naldrettite (Pd2Sb), r2SCAN-relaxed structure, a < c < b by r²SCAN with spin–orbit coupling -> mean Fermi velocity v_F 5.46 ×10⁵ m/s
Ta2B [I4/mcm], r2SCAN structure by DFT (r2SCAN) (remark: the lattice has imaginary phonons at 295 K in one or more functionals) -> mean Fermi velocity v_F 5.33 ×10⁵ m/s
orthorhombic YGe3 [Cmcm], r2SCAN cell and atomic positions, with b > a > c by hybrid DFT (HSE06) -> mean Fermi velocity v_F 10.0 ×10⁵ m/s
NiAs-type SnCu [P6_3/mmc], relaxed using the r2SCAN functional by LAK -> mean Fermi velocity v_F 12.9 ×10⁵ m/s
half-Heusler PdMgSb, relaxed using the r2SCAN functional by r²SCAN with spin–orbit coupling -> mean Fermi velocity v_F 8.93 ×10⁵ m/s
hcp Ru [P6_3/mmc], relaxed using the r2SCAN functional by DFT (r2SCAN) -> mean Fermi velocity v_F 7.59 ×10⁵ m/s
B2 AlIr [Pm-3m], relaxed using the r2SCAN functional by hybrid DFT (HSE06) -> mean Fermi velocity v_F 9.92 ×10⁵ m/s
C36 Cr2Ti, relaxed using the r2SCAN functional by LAK -> mean Fermi velocity v_F 3.75 ×10⁵ m/s
tetragonal CdPt5As [P4/mmm], relaxed using the r2SCAN functional by LAK -> mean Fermi velocity v_F 6.59 ×10⁵ m/s
hexagonal Zr5CSb3 [P6_3/mcm], relaxed using the r2SCAN functional by r²SCAN with spin–orbit coupling -> mean Fermi velocity v_F 2.41 ×10⁵ m/s
tetragonal SnPd5P [P4/mmm], relaxed using the r2SCAN functional by DFT (PBEsol) -> mean Fermi velocity v_F 5.91 ×10⁵ m/s
hexagonal PtLuP [P-6m2], relaxed using the r2SCAN functional by r²SCAN with spin–orbit coupling (remark: the lattice has imaginary phonons at 295 K in one or more functionals) -> mean Fermi velocity v_F 7.10 ×10⁵ m/s